Computed values

Within PBEsol, LaAuAs (space group I41md) is found to have an E_form of -0.99 eV atom⁻¹.

MgTi (space group P-6m2) was studied in MACE-MPA-0 (machine-learned potential), where its E_form equals 0.07 eV atom⁻¹.